Computed values

bare Cu(111), O atom (bonded to H and C) of intact adsorbed CF3COOH, coverage 1.14 per nm² by r²SCAN ΔSCF on r²SCAN+rVV10 geometries (remark: its lab check passed, but had no case like this) → O 1s core-level binding energy relative to E_F (calibrated against one experimental peak) 533.68 eV
Si-O bond breaking by H2O, with assistance from H2SO4, in the water-solvated Si(OSiH3)2F-OSiH3 cluster model of SiO2, extra explicit H2O: 3, etchant: 1 mol/L, preassociated, mechanism: associative by PBE0-D3(BJ)/SMD//B3LYP-D4 (remark: this method missed its lab check) → ΔG of the reactant complex vs. separated reactants (25 °C) 32.9 kJ/mol, ΔG_TS1 relative to the sum of the isolated reactants (Si–O bond making, T = 25 °C) 69.5 kJ/mol, relative free energy ΔG of the adduct IM1 at 25 °C (separated reactants taken as zero) 62.9 kJ/mol, ΔG‡ of TS2 (2 H transfers) measured from the separated reactants at 25 °C 74.4 kJ/mol, second-intermediate free energy referenced to the free reactants (adduct, 25 °C) 66.5 kJ/mol, relative Gibbs energy of TS3 (Si-O scission, 25 °C, separated reactants = 0) 71.2 kJ/mol
tantalum nitride (#187), structure type: WC by GGA-PBEsol → a-axis lattice constant 2.925 angstrom, lattice parameter c 2.872 angstrom
β-Si3N4(0001) with NH2 and NH coverages of 6.0 and 6.0 nm⁻², band of the rock of NH2 bonded to Si (one mode per cell) at the reacting site after the step N-H* + SiMe2(NMe2)2 → N-SiMe(NMe2)2* + CH4, simulation cell of 1.5 nm² by rev-vdW-DF2 (remark: not checked against measurements; the product may have lower forms) → per-cell infrared absorption intensity for light polarized normal to the surface 3.2 km/mol
model 2 of an amorphous SiO2 film on amorphous InGaZnO4, In atom (bonded to 5 O at 2.00 to 2.47 Å; 0.1 Å into the amorphous InGaZnO4 from the interface) in a stack by PBEsol ΔSCF on HSE06 geometries (remark: atoms' shifts narrowly missed their lab check; one small model of the interface) → In 3d XPS peak shift towards higher binding energy from the average position inside the amorphous InGaZnO4 0.43 eV, In 3d binding energy shift without final-state screening, measured from the average line inside the amorphous InGaZnO4 0.16 eV, core-hole screening contribution to the In 3d shift with respect to the average line in the interior of the amorphous InGaZnO4 0.27 eV
amorphous HfO2 with 6.7 OH/nm², reaction O-H* + HfCp2Cl2 → O-Hf(C5H5)2Cl* + HCl (HfCp2Cl2 = dichlorobis(cyclopentadienyl)hafnium) at a full inhibitor layer of (dimethylamino)trimethylsilane (bound by SiMe3(NMe2) + H* → SiC3H9* + C2H7N; 2.5 per nm²), supercell area 1.19 nm², p_gas = 10 Pa by transition-state theory on r²SCAN+rVV10 (remark: not checked against measurements; one patch of a glass that a learned potential made; with estimated vibrations) → Arrhenius activation energy E_a with the adsorbed state as initial state, T = 250 °C 1.89 eV, log10 of the prefactor of the reaction from the adsorbed state in s⁻¹ at 250 °C 13.4, log10 of the surface reaction rate constant relative to the adsorbed state, k in s⁻¹, T = 250 °C -4.8, log10 of the fraction of impinging molecules that react at 250 °C -19.9
cubic boron arsenide, carbon incorporated on the boron sublattice by HSE06 (remark: this method missed its lab check on levels) → free-to-bound emission linewidth at 300 K (hole capture in charge state 0) 0.21 eV
initially clean InP(110) after adsorption of 12.2 Cl atoms per nm², removal of one surface atom as PCl3(g), cell area 1.47 nm² by RPBE//r²SCAN+rVV10 (remark: not checked against measurements; a rebuilt layer, which a real surface needn't reach; an upper bound) → lowest-energy removal cost among the sites examined, any ligands taken off the surface 0.35 eV
slab model of the monoclinic ZrO2 (001) surface (P21/c, free-standing, 2 cation layers), clean surface by r²SCAN+rVV10 (remark: the same calculation in HSE06 missed its lab check; it may have no barrier to the lower form; only metastable; the k-mesh can miss a band edge) → ionisation potential from the bulk valence band maximum averaged over the two faces 7.21 eV
CH3N(ads) → CH2N(ads) + H(ads) on IrAl(110) with mixed Al/Ir termination by harmonic transition-state theory on RPBE//rev-vdW-DF2 → decadic logarithm of the forward rate coefficient in s⁻¹ at 200 °C 4.5, decadic logarithm of the forward rate coefficient in s⁻¹ at 300 °C 6.0, decadic logarithm of the forward rate coefficient in s⁻¹ at 400 °C 7.0, log₁₀(k_−1/s⁻¹), reverse step, per site with θ = 1 for each reacting adsorbate, T = 300 °C 3.3
the reactant complex of the gas-phase oxidative addition Ru(CO)3 + NH3 → RuH(NH2)(CO)3, singlet by ωB97M-V//ωB97X-D3(BJ) (remark: not checked against measurements) → enthalpy at 298 K with respect to the infinitely separated reactants -140.7 kJ/mol
RuClBr2⁺ → RuBr2⁺ + Cl (gas phase) by ωB97M-V//ωB97X-D3(BJ) (remark: not checked against measurements; a ground state's spin is unsure) → 0 K dissociation energy 2.38 eV